MoNi9Al2 intermetallic (P4/mmm, tetragonal), Mn incorporated on the Ni sublattice (site 4 of 4), 11.1% Mn | DFT-PBEsol | lattice parameter a 3.561 Å | c lattice constant 10.59 Å | average distance from the dopant site to its 12 nearest neighbors 2.526 Å | per-atom volume change ΔV/V0 1.011 %
Ca2AgGa6Sn intermetallic (C222, orthorhombic), Sr incorporated on the Ca sublattice, 1 in 6 | SOGGA11 (remark: doubtful: it includes the strain energy of another functional's geometry) | ΔE_sub -0.10 eV
Cs2InCrI6 (Fm-3m), (110) surface, 16.6 Å film | DFT-HSE06 (remark: not the ground state) | mean nearest-neighbour distance 3.055 Å | film thickness (nucleus to nucleus) 16.30 Å | shortest interatomic distance 2.693 Å
Al3BP3As (Pmm2, orthorhombic), (100) surface, 9.2 Å film | vdW-DF3-opt2 | VBM depth below vacuum 5.29 eV
Y3C2 (yttrium carbide) (R-3m, rhombohedral), (11-20) surface, 9.0 Å film | DFT-r2SCAN | mean density of states in a window of roughly ±0.2 eV centred on EF 0.337 states/eV per atom
CaPb2O2Cl2 (C2/m), sheet, 2 layers | DFT-HSE06 | calculated Eg (direct) 3.750 eV
MgZn3Ga2P2N8 (P1, triclinic) | DFT-r2SCAN | mh* (harmonic average over directions) 1.061 m_0 | Hill shear modulus 103.6 GPa | Hill-averaged Young's modulus 263.2 GPa | energy of mixing ΔE_mix (reference states: Mg2GaPN4 and Zn2GaPN4, both in space group Pmn21) -2.059 meV per atom | Hill-averaged Poisson ratio 0.270 | polycrystalline longitudinal sound velocity 7.971 km/s
Ta4Rh5In (P4/mmm), (101) surface, 8.5 Å film | DFT-PBEsol | vacuum work function 4.24 eV
HfZr7N8 (C2/m), C substituting for N (site 4 of 4), 1 in 24 | SevenNet-l3i5 (machine-learned potential) | ΔE_sub 1.40 eV
CoPtGe4 (R-3m), (11-20) surface, 6.1 Å film | PET-OMat-S (machine-learned potential) | surface energy 0.90 J/m^2
Ti3Mo2Pt (Cmmm), (010) surface, 6.6 Å film | DFT-PBEsol | calculated bandgap energy 0.00 eV
Mn2AlO6 (manganese aluminum oxide) (P-31m, trigonal), (10-10) surface, 8.1 Å film | DFT-r2SCAN | vacuum work function 6.37 eV
SnSiGe2 (P3m1, trigonal), neutral Ge-on-Si antisite defect (next to 1 Ge and 3 Si), 32-atom cell | HSEsol (remark: doubtful) | mean density of states in a window of roughly ±0.4 eV centred on EF 0.136 states/eV per atom
PdN2O6, neutral O vacancy defect (site 1 of 3) in a sheet, 36-atom cell | DFT-r2SCAN (remark: doubtful) | VBM depth below vacuum 7.34 eV
A15 V3Pd (Pm-3n), Mo substituting for V, 1 in 24 | DFT-r2SCAN | ΔE_sub 0.36 eV
Sc3Ir2Ni intermetallic (P4/mmm, tetragonal) | PET-OMat-S (machine-learned potential) | bulk modulus K 136 GPa